Calculated properties

[rev-vdW-DF2//r²SCAN+rVV10] clean (110) facet of Mo, reaction MoCl5 → MoCl4* + Cl* at a full inhibitor layer of hexafluoroacetylacetone (enol) (bound by Hhfac → C5HO2F6* + ½ H2; 2.6 per nm²), 1.54 nm² surface unit cell (remark: not checked against measurements; its electronic state is in doubt): final-state energy with products adsorbed, relative to reactants at infinite separation = -0.73 eV